Simulation summary

Crystal; Symmetry; System; Theory; Computed band gap [eV]; experiment
GeBi2Te4; R3m; -; HSE06 hybrid DFT; 0.64; GeBi2Te4 (R-3m): band gap 0.23 eV
Zr2SnS6; C2/m; -; DFT-LDA; 0.44; -
CaMn2P2; P-3m1; +0.75% uniaxial strain along [0001]; PBEsol+DMFT; 0.00; -
ordered Hg0.5Cd0.5Te; Pmc2_1; -; DFT (PBEsol); 0.00; -